PBEsol gives diffusion of interstitial arsenic in 4H-SiC [P63mc] (path: the lowest for long-range travel within one plane, charge +1) (remark: a change of spin could lower the barrier; a rival form or path lies close; not checked against measurements) a pressure derivative of the migration barrier, dE_m/dP of -5.9 Å³. HSE06 predicts that Na migration by the interstitial mechanism in diamond cubic Si [Fd-3m] (path: the lowest for long-range travel, charge +1) (remark: the same calculation in r2SCAN missed its lab check) has a pressure derivative of the migration barrier, dE_m/dP of 3.4 Å³, a biaxial strain sensitivity of the activation energy for migration, (001) plane, tension positive of -26 meV/%, a (∂Em/∂ε)_min over orientations, uniaxial stress along [110], tension positive of -50 meV/% and an upper limit over orientations of the slope of hopping barrier versus tensile strain, uniaxial loading along [110] of 26 meV/%. PBEsol predicts that diffusion of interstitial iron in HfZrO4 [Pc] (an ordered alloy, path: the lowest for long-range travel along one line, charge 0) (remark: a rival form or path lies close; not checked against measurements) has a pressure derivative of the migration barrier, dE_m/dP of 2.4 Å³. HSE06 gives B migration by the interstitial mechanism in HfO2 [Pca21] (path: the lowest for long-range travel along one line, charge -1) (remark: a rival form or path lies close; not checked against measurements) a pressure derivative of the migration barrier, dE_m/dP of 4.5 Å³, a biaxial strain sensitivity of the activation energy for migration, (001) plane, tension positive of -27 meV/% and a dE_m/dε (uniaxial stress ∥ [100], tensile ε > 0) of -17 meV/%.